Calculated properties

Within rev-vdW-DF2//r²SCAN+rVV10, B$_2$H$_6$ on Si(100)-(2×1) with each dimer atom capped by a single H (associative (non-dissociative) adsorption at 0.85 nm⁻²) (remark: not checked against measurements) is found to have an adsorption energy (negative if bound) of -0.20 eV.
F-precovered Mo(110) (7.1 F per nm²) with adsorbed Al(CH$_3$)$_3$ (surface cell area 1.12 nm²) was studied in optB88-vdW//rev-vdW-DF2 (remark: the same calculation in rev-vdW-DF2 missed its lab check on clean surfaces; the layer rearranges into a higher form than its reference, and a lower one may exist), where its adsorption energy (negative if bound) equals -1.35 eV.
Within rev-vdW-DF2//r²SCAN+rVV10, 2-butyne adsorbed on α-cristobalite SiO2(101) with 4.9 single silanols per nm² (associative (non-dissociative) adsorption at 0.61 nm⁻²) (remark: the same calculation in r2SCAN+rVV10 missed its lab check) is found to have an adsorption energy (negative if bound) of -0.53 eV.
ZrCl4 adsorbed on amorphous HfO2 with 6.7 OH per nm² (coverage 0.84 per nm², intact) was studied in ωB97M-V//r²SCAN+rVV10 (remark: not checked against measurements; one small patch, and a learned potential made the glass; a bond of the surface opens), where its adsorption energy (negative if bound) equals -2.86 eV.
SiBrCl$_3$* on Si-terminated NbSi$_2$(10-12) was studied in r²SCAN+rVV10//rev-vdW-DF2 (remark: the same calculation in rev-vdW-DF2 missed its lab check), where its adsorption energy (negative if bound) equals -0.44 eV and its formation energy (against HCl(g), SiH4(g), HBr(g) and H2(g)) equals -3.71 eV.
Within optB88-vdW//rev-vdW-DF2, Zn(C2H5)(hfac) adsorbed on Cu(111) (hfac: hexafluoroacetylacetonate) (remark: the same calculation in rev-vdW-DF2 missed its lab check) is found to have an adsorption energy (negative if bound) of -1.38 eV and a formation energy (against Zn(s), CH4(g), H2O(g), HF(g) and H2(g)) of 9.57 eV.
SiMe2(NMe2)2 adsorbed on hydroxylated rutile SnO2(110), with 4.7 terminal OH and 4.7 bridging OH per nm² (associative (non-dissociative) adsorption at 0.78 nm⁻²) was studied in RPBE-D3//r²SCAN+rVV10 (remark: not checked against measurements; depends on the slab's thickness), where its adsorption energy (negative if bound) equals -0.74 eV.
Within r²SCAN+rVV10, acetone adsorbed on Ru(0001), with a quarter layer of O in hcp hollows (2×2) (associative (non-dissociative) adsorption at 0.99 nm⁻²) (remark: not checked against measurements) is found to have an adsorption energy (negative if bound) of -1.26 eV.
Within HSE06-D3//r²SCAN+rVV10, SiBr$_4$ precursor or reactant on a fluorinated α-Al$_2$O$_3$(0001) surface with 15.3 bridging fluorine atoms per nm² (associative (non-dissociative) adsorption at 0.73 nm⁻²) (remark: not checked against measurements) is found to have an adsorption energy (negative if bound) of -0.56 eV.
H$_2$/fluorinated m-ZrO$_2$(-111) (18.0 F nm⁻²) (associative (non-dissociative) adsorption at 0.75 nm⁻²) was studied in r²SCAN+rVV10 (remark: not checked against measurements; the surface is metastable, as it has a lower form), where its adsorption energy (negative if bound) equals -0.10 eV.
HNMe2 adsorbed on fluorinated anatase TiO2(101), with 5.2 terminal F and 5.2 bridging F per nm² (associative (non-dissociative) adsorption at 0.86 nm⁻²) was studied in RPBE-D3//r²SCAN+rVV10 (remark: not checked against measurements), where its adsorption energy (negative if bound) equals -0.79 eV.
Within ωB97M-V//r²SCAN+rVV10, HBr adsorbed on Si$_{0.5}$Ge$_{0.5}$(100) with OH on the Si and H on the Ge of each dimer, on alternate sides of the row (associative (non-dissociative) adsorption at 0.82 nm⁻²) (remark: not checked against measurements; one random arrangement of the alloy) is found to have an adsorption energy (negative if bound) of -0.40 eV.